Calculated properties

* amorphous gallium zinc oxide with an atomic Ga:Zn ratio of 1:5, O atom (bonded to 1 Ga and 2 Zn; 3.26 Å from the defect) at an O vacancy (charge +2; the missing O was bonded to 1 Ga and 3 Zn; nearest metals Ga at 2.0 Å, Zn at 2.1 Å, Zn at 2.6 Å, Zn at 2.7 Å and Ga at 3.2 Å): r2SCAN meta-GGA (remark: such values missed their lab check; a learned potential made the glass) ¹⁷O quadrupole coupling C_Q (eQV_zz/h) 6.00 MHz, electric field gradient asymmetry parameter 0.09
* zincblende gallium monoarsenide, gallium-site gold, ground-state structure at each charge state q: HSE06 hybrid DFT (remark: the spin is unsure) V_rel (q = 0) 4.0 Å3, (dE_f/dε_∥)_min over orientations, (001) biaxial strain, tension positive, q = 0 -56 meV/%, (dE_f/dε_∥)_max over orientations, (001) biaxial strain, tension positive, q = 0 -3 meV/%, dE_f/dε for uniaxial stress ∥ [110] (ε > 0 in tension, q = 0, min. over orientations) -65 meV/%, highest slope of formation energy vs. tensile strain among defect orientations, uniaxial stress along [110], charge 0 10 meV/%